Simulation summary

Al3 Cu2 Rh1 Sc1 Zr2 (space group Amm2, #38) | r²SCAN | cell volume per atom 16.8 Å^3/atom
(001)-oriented Al2 O6 Pb1 Ti1 surface (space group C2/c, #15), 5.5 Å thick layer | vdW-DF-C09 | ionization potential (IP) 5.98 eV
Ba2 Cu1 Ge3 (space group Fmmm, #69), neutral germanium vacancy (V_{Ge}) (site 1 of 2), 24 atoms per supercell | r2SCAN+SOC | N(E) within ~0.4 eV of E_F 0.368 states/eV per atom
(11-20)-oriented Ca1 H1 P1 Zn1 surface (space group P6_3mc, #186), 9.9 Å thick layer | HSE06 | calculated band-gap energy 1.96 eV
ordered Ge0.75Si0.25 (space group P3, #143), silicon-site antimony (Sb_{Si}) (site 1 of 3), Sb doping level: 5.56% | HSE06 | calculated width of the largest electronic gap close to E_F 0.624 eV | calculated HOMO-LUMO energy gap ΔE_HL 0.000 eV
La3Pd2CuAl3 (space group P-62m) | MACE-MPA-0 (machine-learned potential) | G_VRH 27.53 GPa | E_Hill 72.22 GPa | elastic constant C11 84.45 GPa | elastic constant C12 43.18 GPa | elastic constant C13 56.34 GPa | elastic constant C33 104.6 GPa
Y9ZrIn6 (space group P1), middle pair | HSE06 (remark: doubtful: it includes the strain energy of another functional's geometry) | pair interaction energy (negative = attractive) 0.578 eV
ordered Zr0.5Ti0.5AsTe (space group Imm2, #44) | TM | N(E) within ~0.2 eV of E_F 0.114 states/eV per atom
D022 VPt3 (space group I4/mmm), (100) surface, 7.7 Å film | vdW-DF-cx | net magnetization 0.18 μB/atom
Sr2CaPd4In3 (space group P-4m2) | r²SCAN | a-axis length 4.734 Å | c 10.93 Å
(110)-oriented Br4 Ca1 Li2 surface (space group C2/m, #12), 4.0 Å thick layer | HSE06 | calculated band-gap energy 5.37 eV
Lu2 Mo1 O6 (space group I-42m, #121), lutetium-site zirconium (Zr_{Lu}), substitution level 1/8 | r²SCAN | total spin moment per cell 1 Bohr magnetons | max. atomic spin moment m_s 0.440 Bohr magnetons